Calculated properties

[r2SCAN + Boltzmann transport] PdBi (P63/mmc) (remark: this method missed its lab check): electron mean free path in the a direction at 295 K, as the ρλ product over the electron-phonon resistivity = 9.53 nm, phonon-limited electron mean free path at 295 K along the c axis, calculated as ρλ divided by the phonon-limited resistivity = 8.93 nm, current-weighted electron mean free path along the a axis at 295 K = 9.85 nm, c-axis electron mean free path at 295 K (current-weighted average) = 10.2 nm
[PBEsol + transition-state theory with r2SCAN vibrations] PtAl (P2_13), missing Al atom (remark: the same calculation in r2SCAN missed its lab check on diffusion in compounds): log10 Dd (Dd in cm²/s, diffusivity of the defect itself, T = 300 °C) = -11.2
[HSE06 on r2SCAN geometries] a-InGaZnO (In:Ga:Zn = 3:2:1), In atom (bonded to 6 O at 2.08 to 2.45 Å), non-defective cell, melt-quench realization 1 (remark: such values missed their lab check, which had only other elements; a learned potential made the glass): ¹¹⁵In quadrupole coupling C_Q (eQV_zz/h) = 126 MHz
[ωB97M-V/SMD//B3LYP-D4] the aqueous cleavage of the Si-N bond of Si(NHSiH3)2(OH)-NHSiH3 (a cluster model of silicon nitride) by F⁻, 3 further explicit waters, etchant at 1 mol/L, associative path (remark: this method missed its lab check): ΔG(separated reactants → reactant complex) at 25 °C = 25.1 kJ mol⁻¹, free energy of the Si–F bond-forming transition state TS1 relative to the isolated reactants at 25 °C = 46.7 kJ mol⁻¹, Gibbs free energy of the first intermediate (adduct) relative to the separated reactants at 25 °C = 26.9 kJ mol⁻¹, free energy of intermediate 2 (an adduct) with respect to the isolated reactants at 25 °C = 65.1 kJ mol⁻¹, relative Gibbs energy of the post-reaction complex (25 °C, separated reactants as zero) = 6.7 kJ mol⁻¹
[r²SCAN] CuAl2 (I4/mcm), I in an interstitial position, another low-energy configuration, substitutional I on the Al sublattice with the ejected Al left off-lattice, I with 4 Cu and 12 Al neighbors and 0.18 Å from the closest Al site of the perfect crystal: I vibrational energy ħω (lowest of three modes, frozen host lattice) = 11 meV, intermediate ħω of the three localized I modes in a rigid host lattice = 13 meV, highest vibrational mode energy ħω of I (host atoms fixed) = 13 meV
[PBE0-D3(BJ)//ωB97X-D3(BJ)] gas-phase dissociative ionization e⁻ + Co(tBu-dad) → Co + tBu-dad⁺ + 2 e⁻, tBu-dad: 1,4-di-tert-butyl-1,4-diazabutadiene (remark: not checked against measurements; a ground state's spin is unsure): thermochemical onset at 0 K = 10.23 eV
[transition-state theory on rev-vdW-DF2//r2SCAN+rVV10] pristine TiN(100), tricarbonyl(1,3-cyclohexadiene)ruthenium adsorbed on a full inhibitor layer of bis(dimethylamino)dimethylsilane (bound by SiMe2(NMe2)2 → SiC4H12N* + C2H6N*; 1.1 per nm²), less one molecule per cell,, 1.78 nm² surface unit cell, gas-phase pressure of 10 Pa (remark: not checked against measurements; with estimated vibrations): lg θeq for molecular adsorption at 250 °C, with no reactions considered = -6.9
[one-shot HSE06 on r2SCAN+rVV10 orbitals and geometries] polar o-phase (Pca21) Hf0.5Zr0.5O2 (001) film with 6 layers of metal ions and vacuum on both sides, spontaneous polarization along c, Hf and Zr on alternating atomic planes, 1 F⁻ per 26 Å² added at the positive surface with an equal number of O exchanged for F at the negative one (remark: not checked against measurements; the k-mesh can miss a band edge): ionization energy (IE) of the surface toward which the polarization points = 7.19 eV, IP (P⁻ surface) = 8.11 eV, E_vac − E_CBM at the positive polar face = 2.22 eV, χ (P⁻ surface) = 3.14 eV, calculated electronic band gap (counting any surface states) = 5.0 eV
[r²SCAN] GaAs (F-43m) with Be on 3.7% of the Ga sites (8.1×10²⁰ cm⁻³), periodic array of neutral dopants, at the undoped r2SCAN lattice, no spin-orbit coupling (remark: not checked against measurements): carrier group velocity at the Fermi surface divided by that of the pristine host band, corrected for the array's zone folding = 0.99, unfolded spectral weight at the Fermi wave vector kF = 99 %, Be contribution to the band at the Fermi level = 0.8 %, site-projected band weight at the Fermi surface (replaced atom, before doping) = 1.0 %
[harmonic transition-state theory on optB88-vdW//rev-vdW-DF2] the reaction IrHCl2* + H* → IrCl2* + H2* on Ir(111) (remark: the same calculation in rev-vdW-DF2 missed its lab check on barriers; only an estimate, as no saddle converged): log10 of the forward rate constant in site⁻¹ s⁻¹ at 200 °C and unit coverages = 1.8, log10 of the forward rate constant in site⁻¹ s⁻¹ at 300 °C and unit coverages = 4.3, log10 of the forward rate constant in site⁻¹ s⁻¹ at 400 °C and unit coverages = 6.0
[rev-vdW-DF2] Pt-substitutional Co in freestanding ML 1T-PtS2 (remark: a lower bound, as the guest's own compounds aren't counted; not checked against measurements): neutral defect formation energy under Pt-rich conditions, with μ_Co referenced to hcp Co = 0.71 eV, neutral defect formation energy under S-rich conditions, with μ_Co referenced to hcp Co = -0.28 eV
[rev-vdW-DF2] adsorbed HCN on Cu(111) (remark: this method missed its lab check on binding energies): harmonic free energy of adsorption at 10 Pa and 200 °C = 0.69 eV, harmonic free energy of adsorption at 10 Pa and 300 °C = 0.90 eV, harmonic free energy of adsorption at 10 Pa and 400 °C = 1.11 eV